DFT results

formula	system	functional	remark	onset energy of the oxygen K-edge NEXAFS spectrum at the 0.25 Mb level [eV]	intensity-weighted mean energy of the O K-edge absorption (528–548 eV) [eV]	O K-edge NEXAFS peak position (1st of 3) [eV]	O K-edge XAS peak position (peak 2 of 3) [eV]	O K-edge photoabsorption peak location (no. 3 of 3) [eV]
a-InGaZnO (In:Ga:Zn = 1:3:2)	O atom (neighbours Ga at 1.87 Å (which has 4 O), Zn at 1.88 Å (3 O), In at 2.07 Å (5 O); 3.83 Å from the defect) at an O vacancy (charge 0; the missing O was bonded to 2 In, 1 Ga and 1 Zn; nearest metals In at 1.8 Å, Zn at 1.9 Å, In at 2.3 Å, Zn at 3.2 Å and Ga at 3.2 Å), broadening of 1 eV, energy axis shifted so the ZnO peak matches experiment	LAK with a full core hole on r²SCAN geometries	such values missed their lab check; a learned potential made the glass; includes a lasting rearrangement of the glass	531.80	538.86	533.5	537.5	546.9